* GeSiB₅(100) slab in Cm, no. 8: DFT (r2SCAN) (remark: may be polar) surface energy 2.19 J/m2
* Cu12Al in Im-3, (310) surface: DFT (r2SCAN) surface energy 1.54 J/m2
* SnBaLi₂Se₄(001) slab in I4̄2m, no. 121: DFT (r2SCAN) surface energy 0.45 J/m2
* Cu₂SrO₂(001) slab in C2/m, no. 12: DFT (r2SCAN) surface energy 0.53 J/m2
* VIn₂CuSe₄(201̄) slab in C2, no. 5: r2SCAN+rVV10 surface energy 0.18 J/m2
* Fe₅Mn₇Ge₆(120) slab in Amm2, no. 38: DFT (r2SCAN) surface energy 1.46 J/m2
* InZr₅Hf₂C₆Sb(0001) slab in P3m1, no. 156: DFT (r2SCAN) surface energy 0.21 J/m2
* Pt₂B(111) slab in Pnnm, no. 58: DFT (r2SCAN) surface energy 1.65 J/m2